Computed values

Q: What does r2SCAN meta-GGA give for Hf2N2O in I4/mmm?
A: The ε(0) is 12.1.